Calculated properties

At the RPBE-D3//r2SCAN+rVV10 level, EtOH adsorbed on hydroxylated α-Al2O3(1-102), with 4.1 terminal OH and 4.1 bridging OH per nm² (coverage 0.82 per nm², intact) (remark: not checked against measurements) shows an adsorption energy E_ads (negative = exothermic) of -1.58 eV.
According to RPBE//rev-vdW-DF2, single Cl atom on RuSi (CsCl type) (110) terminated by both Ru and Si, with 6.2 preadsorbed P per nm² (cell cross-section 0.97 nm^2) (remark: the same calculation in rev-vdW-DF2 missed its lab check on clean surfaces; the surface itself rearranges) has an E_ads (negative if bound) of -2.44 eV and an E_ads − E_ads(clean surface), positive if weaker of 0.08 eV.
At the rev-vdW-DF2 level, ScCl3 adsorbed on Al/Sc-terminated Al3Sc(111) precovered with 5.2 C2H5 per nm² (1.16 nm² cell) (remark: this method missed its lab check on clean surfaces) shows an E_ads (negative if bound) of -1.23 eV.
According to optB88-vdW//rev-vdW-DF2, CH3 adsorbed on Co/Si-terminated CoSi(100) precovered with 3.2 Me-amd per nm² (1.56 nm² cell, Me-amd: N,N'-dimethylacetamidinate) (remark: the same calculation in rev-vdW-DF2 missed its lab check on clean surfaces; the layer has a lower arrangement that the search missed) has an E_ads (negative if bound) of -2.03 eV.
According to ωB97M-V//r2SCAN+rVV10, N2H4/In0.5Ga0.5As(110), clean surface (0.69 intact molecules per nm²) (remark: the same calculation in r2SCAN+rVV10 missed its lab check; the alloy is an ordered stand-in) has an adsorption energy E_ads (negative = exothermic) of -1.37 eV.
According to RPBE//rev-vdW-DF2, Al(CH3)2Cl adsorbed on (110)-oriented, Al/Co-terminated CoAl after predeposition of 14.3 Al atoms per nm² (cell cross-section 0.91 nm^2) (remark: the same calculation in rev-vdW-DF2 missed its lab check on clean surfaces; it may split as it lands) has an E_ads (negative if bound) of -0.95 eV.
At the RPBE//rev-vdW-DF2 level, Cl* on Si-terminated Mo3Si(110) with O preadsorbed at a coverage of 11.8 nm⁻² (cell cross-section 1.35 nm^2) (remark: the same calculation in rev-vdW-DF2 missed its lab check on clean surfaces; the surface itself rearranges; the layer has a lower arrangement that the search missed) shows an E_ads (negative if bound) of -3.04 eV.
According to optB88-vdW//rev-vdW-DF2, Si3H8 adsorbed on Si-terminated TaSi2(10-12) precovered with 7.9 Br per nm² (1.53 nm² cell) (remark: the same calculation in rev-vdW-DF2 missed its lab check on clean surfaces; the surface itself rearranges; an adsorbed state may be short-lived; it may split as it lands; the layer has a lower arrangement that the search missed; may include a further rebuilding of the surface) has an E_ads (negative if bound) of -0.56 eV.
At the RPBE//rev-vdW-DF2 level, Rh(CH2CHCH2)(CO)2 on the Al/Rh-terminated (110) surface of RhAl at an initial Al(CH3) coverage of 4.0 nm⁻² (cell cross-section 1.01 nm^2) (remark: the same calculation in rev-vdW-DF2 missed its lab check on clean surfaces; an adsorbed state may be short-lived) shows an E_ads (negative if bound) of -0.42 eV and an E_ads − E_ads(clean surface), positive if weaker of 1.04 eV.
At the HSE06-D3//r2SCAN+rVV10 level, N2H4 on Cl-terminated Si(111), all top-layer Si dangling bonds capped by Cl (0.87 intact molecules per nm²) (remark: not checked against measurements) shows an adsorption energy E_ads (negative = exothermic) of -0.20 eV.
According to rev-vdW-DF2//r2SCAN+rVV10, Ta(NMe2)5 adsorbed on hydroxylated wurtzite ZnO(10-10), with 3.0 terminal OH, 3.0 bridging OH and 3.0 H2O per nm² (0.75 intact molecules per nm²) (remark: not checked against measurements; the gap nearly closes, so it's sensitive to the cell and method; at best metastable, as a reacted form is lower in r2SCAN+rVV10) has an adsorption energy E_ads (negative = exothermic) of -0.68 eV.
According to rev-vdW-DF2, Ru(EtCp)2 adsorbed on Al-terminated RuAl(100) precovered with 1.9 CH3CH(CH2)CH3 per nm² (cell cross-section 1.61 nm^2) (remark: this method missed its lab check on clean surfaces) has an E_ads (negative if bound) of -1.14 eV and an E_ads − E_ads(clean surface), positive if weaker of -0.39 eV.
According to r2SCAN+rVV10, ZrCl4 adsorbed on H-terminated 4H-SiC(000-1), with one H on each top C atom (1.02 intact molecules per nm²) (remark: not checked against measurements) has an adsorption energy E_ads (negative = exothermic) of -0.39 eV.
At the ωB97M-V//r2SCAN+rVV10 level, EtOH adsorbed on GaN(0001), with three F for every four top Ga atoms (0.95 intact molecules per nm²) (remark: not checked against measurements; the slab has an unscreened polarization field; a bond of the surface opens) shows an adsorption energy E_ads (negative = exothermic) of -2.05 eV.
At the rev-vdW-DF2 level, CH4 adsorbed on the Si-terminated NbSi2(10-12) surface pre-covered by 3.9 Cl nm⁻² (cell cross-section 1.53 nm^2) (remark: this method missed its lab check on clean surfaces) shows an E_ads (negative if bound) of -0.16 eV and an E_ads − E_ads(clean surface), positive if weaker of -0.02 eV.
At the ωB97M-V//r2SCAN+rVV10 level, SF6 on aminated m-HfO2(001) (3.8 bridging NH2 and 3.8 bridging OH per nm²) (0.95 intact molecules per nm²) (remark: not checked against measurements; the surface is metastable, as it has a lower form) shows an adsorption energy E_ads (negative = exothermic) of -0.35 eV.
At the r2SCAN+rVV10//rev-vdW-DF2 level, NO on Cl-precovered Rh(111) (6.0 Cl/nm²) (cell cross-section 1.01 nm^2) (remark: the same calculation in rev-vdW-DF2 missed its lab check on clean surfaces; the slab's lower magnetic state isn't used) shows an E_ads (negative if bound) of -2.34 eV and an E_ads − E_ads(clean surface), positive if weaker of 0.42 eV.
At the r2SCAN+rVV10//rev-vdW-DF2 level, N2H4 on the (0001) surface of ruthenium precovered with 9.8 CO species per nm² (cell cross-section 1.02 nm^2) (remark: the same calculation in rev-vdW-DF2 missed its lab check on clean surfaces) shows an E_ads (negative if bound) of -2.50 eV and an E_ads − E_ads(clean surface), positive if weaker of -0.59 eV.
At the r2SCAN+rVV10//rev-vdW-DF2 level, CO2(ads) on Si-terminated t-MoSi2(112) (O precoverage = 12.1 nm⁻²) (cell cross-section 1.24 nm^2) (remark: the same calculation in rev-vdW-DF2 missed its lab check on clean surfaces; the surface itself rearranges; the layer rearranges into a higher form than its reference, and a lower one may exist; the layer has a lower arrangement that the search missed; may include a further rebuilding of the surface) shows an E_ads (negative if bound) of -0.90 eV and an E_ads − E_ads(clean surface), positive if weaker of 0.02 eV.
At the rev-vdW-DF2//r2SCAN+rVV10 level, octafluorocyclobutane adsorbed on α-cristobalite SiO2(101) with 4.9 F per nm² (0.61 intact molecules per nm²) (remark: not checked against measurements) shows an adsorption energy E_ads (negative = exothermic) of -0.28 eV.
According to RPBE-D3//r2SCAN+rVV10, ZnEt2 adsorbed on InP(100)-(2×2), ending in P dimers with one H each (0.72 intact molecules per nm²) (remark: not checked against measurements) has an adsorption energy E_ads (negative = exothermic) of -0.80 eV.
At the rev-vdW-DF2 level, Pt(MeCp)Me3 adsorbed on bare Pd(111) (coverage 0.95 per nm², intact) (remark: the same calculation in r2SCAN+rVV10 missed its lab check) shows an adsorption energy E_ads (negative = exothermic) of -1.25 eV.
At the optB88-vdW//rev-vdW-DF2 level, N2O adsorbed on the MeCp-precovered Ir(111) surface (1.9 MeCp/nm²) (cell cross-section 1.61 nm^2) (remark: the same calculation in rev-vdW-DF2 missed its lab check on clean surfaces) shows an E_ads (negative if bound) of -0.91 eV.
At the optB88-vdW//rev-vdW-DF2 level, HCOOH coadsorbed with acac on Mo(321) (acac preadsorbed at 1.8 nm⁻²) (1.67 nm² cell, acac: acetylacetonate) (remark: the same calculation in rev-vdW-DF2 missed its lab check on clean surfaces; the layer has a lower arrangement that the search missed) shows an E_ads (negative if bound) of -1.78 eV.
At the HSE06-D3//r2SCAN+rVV10 level, BF3 on a suspended single layer of WSe2 (0.66 intact molecules per nm²) (remark: not checked against measurements) shows an adsorption energy E_ads (negative = exothermic) of -0.27 eV.
At the rev-vdW-DF2//r2SCAN+rVV10 level, MoF6 adsorbed on bare AlN(10-10) (coverage 1.08 per nm², intact) (remark: not checked against measurements; its spin isn't that in which it was relaxed; the gap nearly closes, so it's sensitive to the cell and method; at best metastable, as a reacted form is lower in r2SCAN+rVV10) shows an adsorption energy E_ads (negative = exothermic) of -2.27 eV.
At the HSE06-D3//r2SCAN+rVV10 level, GaMe3 adsorbed on GaAs(100)-(2×2), ending in As dimers with one H each (0.78 intact molecules per nm²) (remark: not checked against measurements) shows an adsorption energy E_ads (negative = exothermic) of -0.97 eV.
At the rev-vdW-DF2//r2SCAN+rVV10 level, SiH(NMe2)3 adsorbed on Ge(100)-(2×1), with one OH and one H on each dimer, and every OH on the same side of the row (0.78 intact molecules per nm²) (remark: not checked against measurements; at best metastable, as a reacted form is lower in r2SCAN+rVV10) shows an adsorption energy E_ads (negative = exothermic) of -0.79 eV.
At the rev-vdW-DF2 level, HCHO adsorbed on Al/Cu-terminated η2-CuAl(001) (axes b < c < a) (remark: this method missed its lab check) shows an E_ads (negative if bound) of -2.18 eV and a reaction energy to form it from the gases CH4, H2O and H2 of 0.15 eV.
At the RPBE//rev-vdW-DF2 level, RhCl3 adsorbate on RhSi(011) in the MnP structure type (axis setting b < a < c), Si-terminated and precovered with 7.6 Cl atoms per nm² (cell cross-section 1.58 nm^2) (remark: the same calculation in rev-vdW-DF2 missed its lab check on clean surfaces; the layer rearranges into a higher form than its reference, and a lower one may exist; an adsorbed state may be short-lived) shows an E_ads (negative if bound) of 0.23 eV.
At the r2SCAN+rVV10//rev-vdW-DF2 level, the SiCl3N(CH3)2–NiSi(010) adsorption system (nickel/silicon surface termination, Miller indices in the b < a < c setting) (remark: the same calculation in rev-vdW-DF2 missed its lab check) shows an E_ads (negative if bound) of -0.77 eV and an E_f vs. CH4(g), NH3(g), SiH4(g), HCl(g) and H2(g) of -1.78 eV.
According to rev-vdW-DF2, TiCl4 coadsorbed with a pre-existing N(CH3)2 adlayer (3.7 per nm²) on Si-terminated C54-TiSi2(111) (cell cross-section 1.36 nm^2) (remark: this method missed its lab check on clean surfaces) has an E_ads (negative if bound) of -0.68 eV.